First-principles data

rhombohedral NOF₃ (nitrogen oxide trifluoride) (space group No. 160), element: N by BSE on r2SCAN => redshift of the first nitrogen K-edge peak from the conduction band onset by the Bethe-Salpeter equation 6.8 eV, linear dichroism at the N 1s absorption edge 26.06 Mb
ZnAlNOF6 (space group Pnma), element: N by BSE on r2SCAN => redshift of the first nitrogen K-edge peak from the conduction band onset by the Bethe-Salpeter equation 8.1 eV, linear dichroism at the N 1s absorption edge 24.09 Mb
monoclinic Ga₃N₂O₂F₁₁ (space group No. 15), element: N by BSE on r2SCAN => redshift of the first nitrogen K-edge peak from the conduction band onset by the Bethe-Salpeter equation 7.5 eV, linear dichroism at the N 1s absorption edge 24.81 Mb